Calculated properties

Compound & Symmetry & Case & Method & Remark & Result \\
\hline
LaPd2Sn & R-3m & - & SCAN+rVV10 & - & computed band gap E$_{g}$ 0.00 eV \\
V4W & R-3m & - & DFT (PBEsol) & - & minimum optical phonon frequency ω$_{min}$ at the Γ point (imaginary modes negative) 185.5 cm-1; ρ$_{ph}$(300 K) in the ab plane 18.10 μΩ-cm; c-axis ρ$_{e}$-ph at room temperature 19.79 μΩ-cm; λ$_{ep}$ 0.814; 300 K electron mean free path 2.896 nm \\
SrHSI & P63mc & - & PET-OMat-S (machine-learned potential) & - & Voigt–Reuss–Hill shear modulus 6.21 GPa; modulus of elasticity (Hill average) 16.78 GPa; second-order elastic constant C$_{11}$ 27.65 GPa; second-order elastic constant C$_{12}$ 19.13 GPa; second-order elastic constant C$_{13}$ 15.51 GPa; second-order elastic constant C$_{33}$ 19.90 GPa \\
cubic AgTa$_{3}$ & Pm$\bar{3}$n & - & SevenNet-l3i5 (machine-learned potential) & without LO-TO splitting & maximum zone-center phonon frequency (no LO-TO splitting) 194 cm-1 \\
trigonal PbLaSbO$_{6}$ & P312 & - & DFT (PBEsol) & - & cell volume per atom 14.8 Å3/atom \\
rhombohedral ordered In$_{1.5}$Al$_{0.5}$O$_{3}$ & R3 & - & DFT (PBEsol) & - & cell volume per atom 11.5 Å3/atom \\
BaSrPdGa & R3m & at 6 GPa & DFT (PBEsol) & - & minimum optical phonon frequency ω$_{min}$ at the Γ point (imaginary modes negative) 97.97 cm-1 \\
tetragonal InCu$_{2}$BSe$_{4}$ & I$\bar{4}$ & - & M05 & - & computed band gap E$_{g}$ 2.60 eV \\
orthorhombic Rb & Fddd & - & MACE-MPA-0 (machine-learned potential) & doubtful: it relaxed to a cell whose proportions differ from the given one's by over 8% & E − E$_{bcc}$ 47.44 meV/atom \\
trigonal Pd$_{2}$SrRaO$_{6}$ & P3m1 & - & PBEsol0 & - & computed band gap E$_{g}$ 4.08 eV \\
WMo2S2Se4 & Cm & +2.4% uniaxial strain along [010] & GFN1-xTB (tight binding) & - & total energy per atom referenced to zero strain 4.603 meV/atom; uniaxial tensile stress (negative in compression) 3.208 GPa \\
orthorhombic ordered Cs$_{0.25}$Li$_{0.75}$Cl & Cmmm & - & HLE16 & - & one-third of the trace of the high-frequency dielectric tensor 2.273; directionally averaged long-wavelength refractive index 1.508 \\
monoclinic TeOBr$_{2}$I$_{2}$ & C2/m & - & r2SCAN+rVV10 & - & E$_{form}$ -0.45 eV per atom \\
monoclinic Pt$_{4}$Ni & C2/m & - & EAM (force field) & - & maximum zone-centre vibrational frequency of the computational cell 241.1 cm-1 \\
Ag8CuNi & Cmmm & - & DFT (r2SCAN) & - & first-shell Cu bond distance (max.) 2.856 Å \\
orthorhombic HRhS$_{2}$ & Pmn2$_{1}$ & -1% biaxial strain parallel to (010) & rVV10 & - & minimum optical phonon frequency ω$_{min}$ at the Γ point (imaginary modes negative) 95.24 cm-1 \\
KZrF5 & Immm & -1.5% biaxial strain in the (001) plane & DFT (r2SCAN) & - & minimum optical phonon frequency ω$_{min}$ at the Γ point (imaginary modes negative) 16.01 cm-1; one-third of the trace of the high-frequency dielectric tensor 1.890; directionally averaged long-wavelength refractive index 1.375 \\
TiPd5Sb & P4/mmm & - & DFT (PBEsol) & without LO-TO splitting & maximum zone-center phonon frequency (no LO-TO splitting) 237 cm-1 \\
monoclinic FeV$_{2}$NbTi$_{2}$ & C2/m & - & hybrid DFT (HSE06) & - & minimum optical phonon frequency ω$_{min}$ at the Γ point (imaginary modes negative) 127.6 cm-1 \\
monoclinic ordered PbSe$_{0.2}$Te$_{0.8}$ & C2/m & - & DFT (PBEsol) & - & Debye temperature Θ$_{D}$ from the average sound velocity 188.1 K \\
rhombohedral CuAgBa$_{2}$ & R3m & -1% biaxial strain parallel to (11$\bar{2}$0) & hybrid DFT (HSE06) & - & density of states within about 0.2 eV of the Fermi energy 0.594 states/eV per atom; average v$_{F}$ 4.353 10⁵ m/s; total energy per atom referenced to zero strain 0.745 meV/atom; average in-plane stress (σ$_{xx}$ + σ$_{yy}$)/2 (tensile > 0) -0.296 GPa \\
monoclinic ZnSnS$_{2}$ & C2 & - & DFT (r2SCAN) & - & E$_{form}$ -0.61 eV per atom \\
tetragonal ordered Sr$_{0.75}$Ca$_{0.25}$RuP & I4mm & - & DFT (PBEsol) & doubtful: the cell and its end members may not have kept one structure & mixing energy relative to SrRuP and CaRuP in the P4/nmm structure 3.139 meV/atom \\
cubic CoRhMnSi & F$\bar{4}$3m & - & HISS & - & cell volume per atom 12.5 Å3/atom \\